Calculated properties

According to r²SCAN, Zn at the Σ3 (112)[1-10] symmetric tilt grain boundary in fcc Rh (one solute atom per 0.71 nm²) (remark: this method missed its lab check) has a segregation energy at the most stable site, relative to a substitutional site in bulk Rh (negative = favorable segregation) of -0.11 eV.
At the r²SCAN level, Ta at the coincidence interface of Rh(111) with Ta-terminated WC-type TaN(0001) (solute occupying the most compressed Rh site, one per 1.00 nm², surface cells matched 16:13, rotated by 13.9°, TaN strained 1.5% and 1.5%) (remark: not checked against measurements; an idealized interface, with no sites tried inside the TaN) shows an energy change on moving the solute from a substitutional site in bulk Rh to the segregation site of 0.37 eV.
According to r²SCAN, Zn segregant at the O-terminated Rh(111)/SiO$_2$(0001) coincidence interface (SiO$_2$ as α-quartz) (substitution at the most open Rh site, coverage one solute per 0.81 nm², 13 and 4 surface cells matched, relative rotation 13.9°, SiO$_2$ strained -1.5% and -1.5%) (remark: not checked against measurements; an idealized interface, with no sites tried inside the SiO2) has an energy change on moving the solute from a substitutional site in bulk Rh to the segregation site of -0.64 eV.
At the r²SCAN level, In at the coincidence interface of Rh(111) with Ti-terminated TiN(111) (one solute atom per 1.00 nm², matched at 16:13 surface cells, rotated by 13.9°, TiN strained by -0.4% and -0.4%) (remark: not checked against measurements; an idealized interface, with no sites tried inside the TiN) shows a segregation energy at the most stable site, relative to a substitutional site in bulk Rh (negative = favorable segregation) of -0.26 eV.
According to r²SCAN, titanium at the coincidence-lattice interface between Rh(111) and the N-terminated (000$\bar{1}$) face of wurtzite-structure AlN (solute occupying the most compressed Rh site, one per 0.75 nm², surface cells matched 4:3, rotated by 30°, AlN strained -0.1% and -0.1%) (remark: not checked against measurements; an idealized interface, with no sites tried inside the AlN) has an energy change on moving the solute from a substitutional site in bulk Rh to the segregation site of -0.24 eV.
At the r²SCAN level, Al impurity at the coincidence interface of (111)-oriented Rh and (0001)-oriented Ti (most open Rh lattice site, one substitutional solute per 1.00 nm² of interface, 16:13 surface-cell coincidence, 13.9° rotation between lattices, Ti strain 1.6% / 1.6%) (remark: not checked against measurements; an idealized interface, with no sites tried inside the Ti) shows an energy change on moving the solute from a substitutional site in bulk Rh to the segregation site of 0.93 eV.
At the r²SCAN level, interfacial Zr in the Rh(111)/Al$_2$O$_3$(0001) coincidence interface (alpha polymorph of Al$_2$O$_3$, Al-terminated) (solute at an Rh site, 3.2 Å from the interface plane, 0.75 nm² of interface per solute atom, matching 3:1 surface unit cells, rotated 30°, Al$_2$O$_3$ at -2.2% and -2.2% strain) (remark: not checked against measurements; an idealized interface, with no sites tried inside the Al2O3; the cell's two interfaces act on each other across the thin layer; a lower structure may exist; a lower, rearranged form isn't counted; the host has moments that may be an artifact) shows an energy change on moving the solute from a substitutional site in bulk Rh to the segregation site of -0.31 eV.
According to GGA-PBEsol, Ag at the coincidence-lattice interface between Rh(111) and Si-terminated 3C-SiC(111) (areal solute density 1/0.75 nm⁻², commensurate 4:3 surface cells, θ = 30°, ε(SiC) = 0.7%, 0.7%) (remark: not checked against measurements; an idealized interface, with no sites tried inside the SiC) has a segregation energy at the most stable site, relative to a substitutional site in bulk Rh (negative = favorable segregation) of -0.35 eV.